monoclinic Sr2CoTeO6 (space group P21/c), Cr substituting for Co, substitution level 1/4 by r2SCAN+rVV10 → net spin moment of the cell 11.07 μB, largest spin moment on one atom 2.539 μB